Ag₁₆Cu₈OsO₄(PO₄)₇ (space group P1, no. 1); DFT-r2SCAN; mass density: 6.36 g cm⁻³; energy above the lowest-energy combination of other phases: 93 meV/atom; E_coh per atom: 4.27 eV/atom